Simulation summary

## K2SnCl6 in P-3m1
hybrid DFT (HSE06) results
computed E_g: 4.05 eV

## MgLaCu2Ge2 in #164
DFT-PBEsol results
remark: without LO-TO splitting
highest-frequency Γ mode without LO–TO splitting: 255 cm-1

## InGa2AlAs4 in #121
DFT-PBEsol results
computed E_g: 0.48 eV

## BaTiF6 in #225
SCAN+rVV10 results
atomic volume: 22.0 A^3/atom

## InAl3AsSb3 in #8, pressurized to 2 GPa
GW (G0W0 from HSE06) results
computed E_g: 1.34 eV

## Al3GaGeSb2Te in #8
DFT (r2SCAN) results
computed E_g: 0.99 eV

## Ca2SeH2 in #139
DFT-PBEsol results
directional harmonic mean hole mass ⟨1/m_h*⟩⁻¹: 0.681 m₀
shear modulus (VRH average): 29.96 GPa
E_VRH: 75.46 GPa
C11: 130.1 GPa
C12: 12.86 GPa

## Mg6IrRh2 in #164
DFT (r2SCAN) results
bulk resistivity at room temperature: 10.1 μΩ·cm

## InScGaY2N5 in #8
DFT-PBEsol results
formation energy: -0.99 eV/atom

## YAgZnAl2 in #107
DFT (r2SCAN) results
bulk resistivity at room temperature: 13.3 μΩ·cm

## η-AuSn4 in Ccce
DFT (r2SCAN) results
remark: without LO-TO splitting
highest-frequency Γ mode without LO–TO splitting: 136 cm-1

## TiV3C4 in Pmm2
vdW-DF-C09 results
atomic volume: 11.6 A^3/atom

## Ba2NF in #166
DFT (r2SCAN) results
remark: doubtful
static dielectric constant: 140.4

## Ge2P2Te5 in #164
r2SCAN+rVV10 results
cell parameter a: 4.035 Å
c lattice constant: 16.70 Å
calculated density: 5.959 g cm⁻³
average nearest-neighbor distance: 2.839 Å

## AlSbSiS in #156
HSE06+D3(BJ) results
computed direct band gap: 1.583 eV

## CdHg5Se2Te4 in #8, pressurized to 1 GPa
MACE-MPA-0 (machine-learned potential) results
atomic volume: 34.0 A^3/atom